First-principles data

With r2SCAN+rVV10, we obtain for an O atom (in C6H15O3Si; bonded to C and Si; one of 3 alike) of reacted Si(OEt)4 (split into C6H15FO3Si (with F from the slab, with no bond to the surface) and C2H5O (on Si)) on 2×1-reconstructed Si(100) slab with both atoms of every dimer singly F-terminated (coverage 0.85 per nm²) (remark: other products may be lower) a bond length O-C of 1.43 Å, a bond length O-Si of 1.61 Å and a height above the adsorbate-free surface's top heavy atom of 2.4 Å. With r2SCAN+rVV10, we obtain for an O atom (in C5H7CuO2; bonded to C and Cu) of the adsorbed product of the step Cu(acac)2 → Cu(acac)* + acac* on bare Al(111) (coverage 0.91 per nm²) (remark: the product may have lower forms) a bond length O-C of 1.26 Å, a bond length O-Cu of 1.92 Å and a height above the adsorbate-free surface's top heavy atom of 3.5 Å. With r2SCAN+rVV10, we obtain for an O atom (bonded to C, and to Mg of the surface; one of 2 alike) of intact adsorbed CoCp(CO)2 on bare, unpassivated (100) MgO (coverage 0.71 per nm²) a bond length O-C of 1.16 Å, a bond length O-Mg (to the surface) of 2.46 Å and a height above the adsorbate-free surface's top heavy atom of 2.5 Å. Calculations on an O atom (in C6O5W; bonded to C; 5.1 Å above the adsorbate-free surface's top heavy atom) of reacted W(CO)6 (split into C6O5W (on Al and N) and O (on Al)) on bare, unpassivated (10-10) AlN (coverage 1.08 per nm²) with r2SCAN+rVV10 (remark: other products may be lower) yield a bond length O-C of 1.14 Å. Calculations on an O atom (bonded to C, and to Al of the surface) of intact adsorbed W(CO)6 on non-crystalline Al2O3 carrying 7.2 fluorine atoms per nm² of surface (coverage 0.90 per nm²) with r2SCAN+rVV10 (remark: one small patch, and a learned potential made the glass; the surface is metastable, as it has a lower form) yield a bond length O-C of 1.17 Å, a bond length O-Al (to the surface) of 2.05 Å and a height above the adsorbate-free surface's top heavy atom of 0.1 Å. Calculations on Al on Si's site next to interstitial O in 4H-SiC in P63mc (4H polytype, charge +1, Cs symmetry) with r²SCAN yield a bond length O-C (at the defect) of 1.329 Å, a bond length Al-O (at the defect) of 1.902 Å and a net spin moment of 0 μB.